First-principles data

DFT (PBEsol) run on Cl substituting for Si at the tetragonal MoSi2(110)/Ta-terminated WC-type TaN(0001) coincidence interface, area per solute 0.71 nm², supercell with 4:9 surface cells, rotation angle 0.1°, in-plane strains in TaN of 2.8% and 2.5% (remark: the same calculation in r2SCAN missed its lab check; an idealized interface, with no sites tried inside the TaN; the conductor would break within itself first) finished: Rice-Wang ΔW_sep per solute, solute retained on the cleaved MoSi2 surface (< 0 embrittling) = -3.02 eV
r2SCAN meta-GGA run on S at the Σ13 symmetric tilt grain boundary of bcc Mo with boundary plane (510) and tilt axis [001], one solute per 0.76 nm² of boundary area (remark: only its sign was checked against measurements) finished: ΔW_sep per solute atom (Rice-Wang), as-cleaved solute site, negative for embrittlement = -1.98 eV, segregation-induced change in ideal work of fracture per unit area, solute staying at its as-cleaved site = -0.42 J/m²